First-principles data

[r²SCAN+rVV10] Sc2CH2 in P-3m1, +0.5% (0001) biaxial strain: average DOS within approximately ±0.2 eV of the Fermi level = 0.118 states/eV per atom, strain energy = 0.497 meV per atom, average in-plane normal stress (+ tensile, − compressive) = 1.464 GPa
[HISS] PtAu3 in Pmmm: average DOS within approximately ±0.2 eV of the Fermi level = 0.252 states/eV per atom, average Fermi velocity = 11.06 10⁵ m/s